First-principles data

- Y4ZnS3 [I4/mmm]: r2SCAN meta-GGA G 52 GPa, Young's modulus 130 GPa